DFT results

At the DFT-r2SCAN level, Ni2BeH (I-4m2) shows a formation energy from the elements of -0.2 eV atom⁻¹.